First-principles data

r2SCAN+rVV10 run on WNiO₄ in No. 13, biaxially strained by +1.5% in the (100) plane (remark: not the ground state) finished: net magnetization = 0.33 μ_B/atom
SevenNet-l3i5 (machine-learned potential) run on Ag₂PdLa in No. 160 (remark: without LO-TO splitting) finished: highest optical phonon frequency at Γ = 146 cm^-1
PBEsol run on HfTaGe in Ima2 finished: ΔEf = -0.53 eV/atom
HSE06 run on HgPb₅Se₄Te₂ in No. 187 finished: atomic volume = 37.3 Å3/atom
PBEsol run on ZnHgMgSSe₂ in No. 9 finished: atomic volume = 24.4 Å3/atom
OFR2 run on LiGeP in No. 160 finished: atomic volume = 18.5 Å3/atom
PET-OMat-S (machine-learned potential) run on MnSr₂SO₆ in No. 225 (remark: not the ground state) finished: B0 = 141 GPa
optB86b-vdW run on WNbZrN₃ in No. 164 finished: atomic volume = 10.9 Å3/atom
PBEsol run on HgCd4S2Se3 in R3m finished: Voigt–Reuss–Hill shear modulus = 15.93 GPa, Hill-averaged Young's modulus = 43.57 GPa, elastic tensor component C11 = 81.70 GPa, elastic tensor component C12 = 44.05 GPa, elastic tensor component C13 = 39.17 GPa
MACE-MPA-0 (machine-learned potential) run on Rh₂FeTa in No. 123 finished: min. optical phonon freq. at Γ (imag. as negative) = 105.6 cm^-1
r2SCAN run on CsBr in No. 160 finished: Voigt–Reuss–Hill shear modulus = 4.90 GPa, Hill-averaged Young's modulus = 12.94 GPa, ΔE relative to the CsCl-type structure = 23.24 meV/atom, Poisson's ratio (Hill) = 0.320, polycrystalline longitudinal sound velocity = 2.259 km s⁻¹ [observed: CsBr (CsCl type, Pm-3m): longitudinal speed of sound 2.491 km/s (single crystal, 286 K, Hill average of single-crystal constants, ultrasonic pulse); CsBr (Pm-3m): shear modulus 8.6 GPa, Young's modulus 22.7 GPa (polycrystal, 260 K, Hill average computed from single-crystal elastic constants); CsBr (cubic, Pm-3m): Poisson's ratio 0.26 (polycrystal, 293 K)]
HSE06 run on MgCdMn4Te6 in P3m1, on the lattice of MgCdZn4Te6 finished: computed band-gap energy = 1.48 eV